First-principles data

Task: estimate the r²SCAN+rVV10 result for a surface Ir atom (bonded to 9 Ir, and to Cl and Al of the adsorbate; 0.1 Å above the adsorbate-free surface's top heavy atom) beside intact adsorbed AlMe2Cl on bare Ir(111) surface (areal coverage of 0.98 per square nanometer) (remark: partly dissociated, with a bond stretched by over 18%).
Answer: shortest Ir–Ir bond 2.70 Å, largest bond length d(Ir–Ir) 2.81 Å, Ir–Cl bond length to the adsorbate 2.48 Å and Ir–Al bond length to the adsorbate 2.94 Å